gas-phase reaction Cr(CO)5(NH3) → Cr(CO)4(NH3) + CO | r²SCAN-D4//PBE0-D3(BJ) (remark: this method missed its lab check) | bond strength as the dissociation enthalpy at T = 298 K: 168.0 kJ mol⁻¹
ZrB12 (Fm-3m), r2SCAN structure | LAK + Boltzmann transport with a constant mean free path (remark: the same calculation in r2SCAN missed its lab check) | ordinary low-field Hall coefficient RH at 295 K (negative for electrons): -2.30 ×10⁻¹⁰ m³/C
F_O in amorphous Ga-Zn oxide (Ga:Zn = 2:1), charge +1, as a fluoride ion, with F bonded to Ga at 1.91 Å, Ga at 2.00 Å, Zn at 2.43 Å | r2SCAN meta-GGA (remark: a learned potential made the glass) | highest harmonic LVM wavenumber of the defect in a rigid host: 453 cm-1 | QTAIM charge of that F atom: -0.79 e
(0001)-oriented α-Al2O3 with a hydroxylated surface (15.3 bridging OH sites/nm²), band of the antisymmetric N-C stretch of CH3 bonded to N (mixed with the bend of OH bonded to two Al; rock of CH3 bonded to N; one mode per cell) at the reacting site after the step O-H* + SiMe2(NMe2)2 → O-SiMe2(NMe2)* + HNMe2, 1.4 nm² cell | rev-vdW-DF2 (remark: the product may have lower forms) | average length of the stretching bonds: 1.461 Å
gas-phase dissociative electron attachment e⁻ + La(iPrCp)3 → La(iPrCp)2⁻ + iPrCp | B2GP-PLYP-D3(BJ)//ωB97X-D3(BJ) (remark: not checked against measurements; a ground state's spin is unsure) | thermochemical threshold Eth(0 K): 4.15 eV
F-covered amorphous SiO2 (4.1 F atoms/nm²), ligand transfer F* + BCl3 → Cl* + BFCl2, which hands Cl to a top Si atom (originally bonded to 3 O and 1 F), 1.45 nm² cell | HSE06-D3(BJ)//r²SCAN+rVV10 (remark: r2SCAN+rVV10 missed its lab check on barriers; one patch of a glass that a learned potential made) | activation energy from the adsorbed state: 1.64 eV | energy of the TS referenced to the separated reactants: 1.13 eV | Ea,rev (from the adsorbed products): 1.40 eV | overall barrier including desorption (largest rise from any state to a later one): 1.64 eV
gas-phase dissociation HfCl4(thf) → HfCl4 + THF, thf: tetrahydrofuran | PBE0-D3(BJ)//ωB97X-D3(BJ) (remark: not checked against measurements) | bond dissociation energy at 0 K: 0.90 eV
bare W(110) slab, HfCl4 adsorbed on a full inhibitor layer of (dimethylamino)trimethylsilane (bound by SiMe3(NMe2) → SiC5H14N* + ½ H2; 2.0 per nm²), 1.48 nm² cell, gas at 10 Pa | transition-state theory on optB88-vdW//r²SCAN+rVV10 (remark: not checked against measurements; it binds more strongly between the inhibitors; with estimated vibrations) | log10 of the equilibrium fractional coverage of the molecular (non-dissociated) precursor state at 250 °C, ignoring its reactions: -8.5
ZrSiO4 (No. 141), Bi_Zr | HSE06 hybrid DFT (remark: a charge may not be stable; this method missed its lab check on levels) | PL band width W(300 K) for electron capture by the 0 state: 0.70 eV
amorphous In2O3, mean spectrum of 8 random O atoms, defect-free, quenched sample 2, 1 eV broadening, energy scale calibrated to ZnO's measured peak | r²SCAN with a full core hole (remark: not checked against measurements; a learned potential made the glass) | O K-edge absorption intensity at the top of peak 1 of 2 (as a cross section): 0.92 Mb | σ_abs at O K-edge peak 2 of 2: 0.78 Mb
CHNHC(ads) → CHNC(ads) + H(ads) on the Ru(10-11) surface | harmonic transition-state theory on r²SCAN+rVV10//rev-vdW-DF2 (remark: the same calculation in rev-vdW-DF2 missed its lab check on barriers) | log10 of the forward rate coefficient in s⁻¹ at 200 °C: 3.2 | log10 of the forward rate coefficient in s⁻¹ at 300 °C: 5.0 | log10 of the forward rate coefficient in s⁻¹ at 400 °C: 6.3 | base-10 logarithm of the per-site reverse rate constant in s⁻¹ at 300 °C and unit coverages: 1.9
amorphous Si3N4 with 4.3 NH2 and 4.3 NH per nm², reaction N-H* + Ru(tmm)(CO)3 → N-Ru(CO)3(tmm·H)* (Ru(tmm)(CO)3 = tricarbonyl(trimethylenemethane)ruthenium) at a full inhibitor layer of butyltrihydroxysilane (bound by Si(nBu)(OH)3 + NH2* → SiC4H11O3* + NH3; 3.4 per nm²), less one molecule per cell,, 1.16 nm² cell | ωB97M-V//r²SCAN+rVV10 (remark: not checked against measurements; its edge-sharing tetrahedra may be unusually reactive; one patch of a glass that a learned potential made; the reference layer relaxed to a lower form; the slab has a lower form) | transition-state energy referenced to the reactants at infinite separation: 1.33 eV | activation barrier from the adsorbed state: 2.13 eV | inhibitor-induced shift in transition-state energy (inhibited minus uninhibited surface, each at its best site): 0.78 eV | final-state energy with products adsorbed, relative to reactants at infinite separation: 0.47 eV
reaction Ir(Cp)* + O* → Ir(cyclo[CCHCHCHCH])* + OH* on Ir(111) | RPBE//rev-vdW-DF2 | Ea relative to separately adsorbed reactants: 2.14 eV
N–Y pair (neutral atoms, isolated), lowest electronic state found, positive if the Y end is positive | scalar-relativistic r²SCAN | μ(R = 1 Å): 2.12 D | μ(R = 1.1 Å): 2.62 D | μ(R = 1.2 Å): 3.18 D | μ(R = 1.3 Å): 3.99 D | μ(R = 1.4 Å): 4.93 D | μ(R = 1.5 Å): 5.79 D
C at the CSL interface of Ru(0001) with two graphene layers, one solute atom per 0.82 nm², matched at 13:16 surface cells, rotated by 13.9°, graphene strained by -1% and -1% | RPBE+D4 (remark: the same calculation in r2SCAN missed its lab check; an idealized interface, with no sites tried inside the graphene) | per-solute change in Griffith work of fracture with the solute retained on the graphene surface (Rice-Wang theory, negative if embrittling): 5.42 eV
the gas-phase dissociative electron attachment e⁻ + AsCl2(NHMe) → AsCl2⁻ + NHMe | CCSD(T)//ωB97X-D3(BJ) (remark: not checked against measurements; a ground state's spin is unsure) | thermochemical threshold Eth(0 K): 1.05 eV